With r²SCAN+rVV10, we obtain for As₂NaSn₂ (space group No. 166) an As 4p-band center vs. E_F (occupied states) of -2.42 eV.
With r²SCAN+rVV10, we obtain for AsBaBiPt (space group No. 63) an imaginary part of the interband dielectric function at 3 eV of 11 and an imaginary part of the interband dielectric function at 5 eV of 7.3.
Calculations on BF₆HRb₂ (space group No. 8) with r²SCAN shifted to the HSE06 gap yield an optical absorption edge at 1 μm⁻¹ (direct transitions only) of 9.19 eV, a calculated excess of the optical onset over the energy gap of 0.24 eV, an optical absorption edge at 10 μm⁻¹ (direct transitions only) of 11.13 eV, a direct optical absorption coefficient α at λ = 589 nm of 0.00 per μm and a theoretical maximum power conversion efficiency of a 0.5 μm thick solar cell from direct absorption of 0.0 %.
Calculations on InSn2Bi (space group Pmmn) with r²SCAN+rVV10 yield a magnitude of C_Q(Bi) of 371 MHz and a highest ν_NQR(Bi) of 60.7 MHz.
With r²SCAN+U, we obtain for HoMn₂O₅ (space group No. 55) an energy offset ΔE to the next same-spin valence band of 0.00 eV.
With r²SCAN, we obtain for ordered Sr₀.₅Ca₀.₅RuO₄ (space group No. 164) a K_0 of 55 GPa.
Calculations on Cu₅Pd₆Si (space group No. 65) with r²SCAN yield a number of electrons in occupied 4d states per Pd atom of 9.4, a Pd 4d-band center vs. E_F (occupied states) of -3.29 eV, a number of electrons in occupied 3d states per Cu atom of 9.8, a Cu 3d-band center vs. E_F (occupied states) of -2.31 eV, a number of electrons in occupied 3p states per Si atom of 2.7 and a Si 3p-band center vs. E_F (occupied states) of -4.89 eV.
Calculations on AlO₄V (space group No. 12) with r²SCAN yield a bandgap pressure coefficient α_P of -4.3 meV/GPa, a calculated ∂E_g/∂(ln V) of 0.73 eV, a calculated hydrostatic deformation potential of the lowest direct gap (dE/d ln V) of 0.39 eV and a K of 169 GPa.